First-principles data

Calculations on the hafnium ruthenium silicide HfRu8Si7 in R3, #146 with r2SCAN yield a shear modulus of 100 GPa and a Young's modulus of 259 GPa. Calculations on Ba2LuZrHO5 in Pmc2_1, #26 with r2SCAN yield a shear modulus of 73 GPa and a Young's modulus of 183 GPa. Calculations on the magnesium platinum oxide Mg2Pt3O8 in R-3m, #166 with r2SCAN yield a shear modulus of 43 GPa and a Young's modulus of 119 GPa. Calculations on the calcium cobalt silicide Ca2CoSi in P4/nmm, #129 with r2SCAN yield a shear modulus of 26 GPa and a Young's modulus of 62 GPa. With r2SCAN+rVV10, we obtain for the lithium magnesium chloride Li2MgCl4 in Cmmm, #65 a shear modulus of 19 GPa and a Young's modulus of 48 GPa. Experiment gives Bi2Se3 (R-3m) a Young's modulus of 70 GPa (360 nm film on c-plane sapphire, nanoindentation). Calculations on rhombohedral bismuth(III) selenide in R-3m, #166 with r2SCAN+rVV10 yield a shear modulus of 20 GPa and a Young's modulus of 51 GPa. Calculations on Li2Co3Al4 in I4/mmm with r2SCAN yield a shear modulus of 61 GPa and a Young's modulus of 138 GPa. Calculations on Dy2Mo3O12 in P-421m with r2SCAN yield a shear modulus of 34 GPa and a Young's modulus of 88 GPa.